DFT results

PBEsol+DMFT run on FeLuO3 orthoferrite(100) slab, thickness t = 5.5 Å finished: largest lasting moment of a d shell in the paramagnet = 4.645 μB, largest instantaneous moment of a d shell = 4.678 μB
PBEsol+DMFT run on hexagonal VB2 finished: largest lasting moment of a d shell in the paramagnet = 0.132 μB, largest instantaneous moment of a d shell = 1.763 μB